Task: estimate the PBEsol on rescaled r2SCAN geometries result for a free-standing (111) slab, 5.07 nm thick, of Al (aluminum) (Fm-3m) ([10-1] transport, 22 ML slab, 300 K) (remark: not checked against measurements).
Answer: ballistic conductance per width 78.9 G₀/nm, ballistic conductance per cross-sectional area 1.20 ×10¹⁵ S/m², ratio to the bulk's ballistic conductance per area 0.823 and ratio to the bulk's conductivity (at the same constant relaxation time) 0.679